First-principles data

CCSD(T)//PBE0-D3(BJ) gives the gas-phase reaction SiMe2(NMe2)2 → SiHMe2(NMe2) + MeN=CH2 (remark: not checked against measurements) an enthalpy of activation at 298 K (one step) of 329.4 kJ/mol.
scalar-relativistic PBE0 gives a neutral Sr atom interacting with a neutral Au atom in vacuum (lowest state found, E(AB) − E(A) − E(B)) (remark: not checked against measurements) an interatomic potential at 2.4 Å of -1.777 eV.
PBEsol on HSE06 geometries predicts that the P_Si-H_i associate in beta-Si3N4 in P6_3/m (charge +1, spin 1/2, about C1 symmetry, nucleus: N with 3 Si at 1.73 to 1.75 Å, 2.75 Å from the atom with the most spin) (remark: this charge is never the stable one) has an a_iso(¹⁴N) of 0.55 MHz, a dipolar hyperfine coupling T of ¹⁴N (A∥ = A_iso + 2T) of 0.85 MHz, an e²Qq/h (¹⁴N) of -2.20 MHz and an atomic spin population (Voronoi partitioning) of 0.013 electrons.
r²SCAN+rVV10//rev-vdW-DF2 predicts that the reaction C6H6* → CHCHCHCHCHCH* on Rh(111) (remark: not checked against measurements; the slab's lower magnetic state isn't used) has a reaction energy at infinite separation of the adsorbed species of 0.81 eV.